{"formula": "reaction Cu(Cp)* → Cu* + (Cp)* on Al/Cu-terminated η2-CuAl(001) (axes b < c < a)", "xc": "rev-vdW-DF2", "Cu-C bond length in the transition state (breaking bond) [Å]": 2.72, "magnitude of the TS imaginary frequency with the slab atoms held fixed [cm-1]": 53, "net Bader charge of the adsorbate at the transition state [e]": -1.33, "ΔZPE‡ (forward) [eV]": -0.04}